DFT results

1. tetragonal PdNi4FeSb (space group P4/mmm, #123): PBEsol+DMFT maximum PM-phase persistent d-shell moment 2.749 Bohr magnetons, largest unscreened (instantaneous) d-shell local moment 2.895 Bohr magnetons
2. tetragonal Pt5MnSb (space group P4/mmm, #123): PBEsol+DMFT maximum PM-phase persistent d-shell moment 3.990 Bohr magnetons, largest unscreened (instantaneous) d-shell local moment 4.087 Bohr magnetons
3. trigonal VHf2Se4Te2 (space group P3m1, #156): PBEsol+DMFT maximum PM-phase persistent d-shell moment 0.791 Bohr magnetons, largest unscreened (instantaneous) d-shell local moment 2.000 Bohr magnetons, mass enhancement m*/m 1.767
4. Nb2W4C3N3 (space group P3m1): PBEsol+DMFT maximum PM-phase persistent d-shell moment 0.072 Bohr magnetons, largest unscreened (instantaneous) d-shell local moment 1.653 Bohr magnetons, mass enhancement m*/m 1.021
5. tetragonal Al3CoMn2 (space group P4/mmm, #123), -3% isotropic strain within the (001) plane: PBEsol+DMFT maximum PM-phase persistent d-shell moment 2.246 Bohr magnetons, largest unscreened (instantaneous) d-shell local moment 2.752 Bohr magnetons
6. monoclinic InCuPd4 (space group C2/m, #12): PBEsol+DMFT maximum PM-phase persistent d-shell moment 0.019 Bohr magnetons, largest unscreened (instantaneous) d-shell local moment 0.641 Bohr magnetons, mass enhancement m*/m 1.035
7. trigonal Ni5Rh4Ru (space group P3m1, #156), +0.75% isotropic strain within the (0001) plane: PBEsol+DMFT maximum PM-phase persistent d-shell moment 0.400 Bohr magnetons, largest unscreened (instantaneous) d-shell local moment 1.589 Bohr magnetons, mass enhancement m*/m 1.886
8. Cs2FeBrF6 (space group I4/mmm): PBEsol+DMFT maximum PM-phase persistent d-shell moment 4.792 Bohr magnetons, largest unscreened (instantaneous) d-shell local moment 4.812 Bohr magnetons
9. orthorhombic VB4 (space group Immm, #71): PBEsol+DMFT maximum PM-phase persistent d-shell moment 0.187 Bohr magnetons, largest unscreened (instantaneous) d-shell local moment 1.756 Bohr magnetons, mass enhancement m*/m 1.199
10. Mn5Fe2Pt3 (space group P4/mmm), on the lattice of Mn5Fe2Ni3: PBEsol+DMFT maximum PM-phase persistent d-shell moment 3.521 Bohr magnetons, largest unscreened (instantaneous) d-shell local moment 3.688 Bohr magnetons
11. cubic NiTa (space group Pm-3m, #221), in the TaCu lattice: PBEsol+DMFT maximum PM-phase persistent d-shell moment 0.148 Bohr magnetons, largest unscreened (instantaneous) d-shell local moment 1.064 Bohr magnetons, mass enhancement m*/m 1.216
12. Ru3Co2Rh3 (space group Pmm2), at 7.5 GPa: PBEsol+DMFT maximum PM-phase persistent d-shell moment 0.523 Bohr magnetons, largest unscreened (instantaneous) d-shell local moment 1.586 Bohr magnetons, mass enhancement m*/m 1.463
13. hexagonal Ir3CoGe2 (space group P-6m2, #187): PBEsol+DMFT maximum PM-phase persistent d-shell moment 0.250 Bohr magnetons, largest unscreened (instantaneous) d-shell local moment 1.440 Bohr magnetons, mass enhancement m*/m 1.218
14. Hf3Cr2C2N3 (space group R3m): PBEsol+DMFT maximum PM-phase persistent d-shell moment 2.517 Bohr magnetons, largest unscreened (instantaneous) d-shell local moment 2.833 Bohr magnetons
15. Fe7Pt (space group Pmmm): PBEsol+DMFT maximum PM-phase persistent d-shell moment 2.399 Bohr magnetons, largest unscreened (instantaneous) d-shell local moment 2.666 Bohr magnetons
16. tetragonal Ga2Ni2PtIrTi2 (space group P-4m2, #115): PBEsol+DMFT maximum PM-phase persistent d-shell moment 0.188 Bohr magnetons, largest unscreened (instantaneous) d-shell local moment 1.556 Bohr magnetons, mass enhancement m*/m 1.301